crystal & symmetry & case & theory & remark & result & expt. \\
\hline
WHfO5 & Pmn2_1, #31 & - & DFT (PBE) & - & a-axis length 3.861 Å; lattice parameter b 3.947 Å; cell length c 13.35 Å; density 7.223 g/cm3; mean nearest-neighbor separation 1.903 Å & - \\
In9Mn2Nd & Cmmm, #65 & - & DFT (PBE) & - & a-axis length 9.754 Å; lattice parameter b 16.71 Å; cell length c 3.504 Å & - \\
CoBC & P-6m2, #187 & external pressure of 1.5 GPa & DFT (PBE) & - & a-axis length 2.733 Å; cell length c 3.568 Å; density 5.883 g/cm3; mean nearest-neighbor separation 1.846 Å; shortest center-to-vertex distance in the Co coordination polyhedron 2.382 Å; longest Co bond length in the first coordination shell 2.382 Å & - \\
MoNbO5 & Amm2, #38 & (010) in-plane biaxial strain of +1% & DFT (PBEsol) & - & a-axis length 3.833 Å; lattice parameter b 3.809 Å; cell length c 12.99 Å; density 4.707 g/cm3; mean nearest-neighbor separation 1.903 Å; shortest center-to-vertex distance in the O coordination polyhedron 1.823 Å & - \\
Al4PAs2Sb & Pmm2 & -1% uniaxial strain along [001] & DFT (PBEsol) & - & a-axis length 4.081 Å; lattice parameter b 4.083 Å; cell length c 11.36 Å; density 3.602 g/cm3; mean nearest-neighbor separation 2.463 Å; shortest center-to-vertex distance in the Al coordination polyhedron 2.409 Å & - \\
B20 manganese silicide & P2_13, #198 & -0.8% [111] uniaxial strain & DFT (PBEsol) & - & a-axis length 4.465 Å; density 6.196 g/cm3; mean nearest-neighbor separation 2.257 Å; shortest center-to-vertex distance in the Si coordination polyhedron 2.247 Å; longest Si bond length in the first coordination shell 2.773 Å; average strain perpendicular to the loading direction 0.174 % & unstrained MnSi (B20 (FeSi type), P213): a = 4.548 Å; unstrained MnSi (P213): density 5.9 g/cm³ (given as specific gravity) \\
Cu3Mn & Cmmm, #65 & - & DFT (PBEsol) & not the ground state & a-axis length 5.149 Å; lattice parameter b 7.139 Å; cell length c 2.576 Å; density 8.613 g/cm3; mean nearest-neighbor separation 2.550 Å & - \\
Cr2W2ZrHf & Imm2, #44 & +1.6% [010] uniaxial strain & DFT (PBEsol) & - & a-axis length 5.087 Å; lattice parameter b 5.353 Å; cell length c 7.199 Å; density 12.56 g/cm3; mean nearest-neighbor separation 2.695 Å; shortest center-to-vertex distance in the W coordination polyhedron 2.577 Å & - \\